Q: What does hybrid DFT (HSE06) give for Sn on B's site in zinc-blende BP [F-43m] (charge +1) (remark: from a small supercell, whose images affect the defect strongly)?
A: The distance between Sn and its 4 nearest P neighbours is 2.31 Å and the Sn–P stretching force constant for the 4 nearest P neighbors is 16.6 eV/Å².

Task: estimate the DFT (r2SCAN) result for Sn on Ga's site in zinc-blende GaP [F-43m] (charge +1).
Answer: distance between Sn and its 4 nearest P neighbours 2.50 Å and Sn–P stretching force constant for the 4 nearest P neighbors 7.6 eV/Å²